First-principles data

[r2SCAN on r2SCAN+rVV10 geometries] Al2O3 (amorphous, bare surface), surface Al atom (bonded to 3 O, and to O of the adsorbate; 0.2 Å below the adsorbate-free surface's top heavy atom) beside adsorbed atomic O, θ = 0.90 nm⁻² (remark: one small patch, and a learned potential made the glass): ground-state q_Bader(Al) = 2.47 e, Bader charge of Al with the core hole (hole charge included) = 2.93 e